## anatase TiO$_{2}$ supercell of 16 formula units with 1 Zn and 1 W substituting for Ti, lowest arrangement found, stress-free, space group Pmm2
r²SCAN+rVV10 results
remark: not checked against measurements
average Ti bond length: 1.943 Å
Ti-site ECoN: 5.9
average Zn bond length: 2.040 Å
Zn-site ECoN: 5.7
average W bond length: 1.905 Å
W-site ECoN: 5.9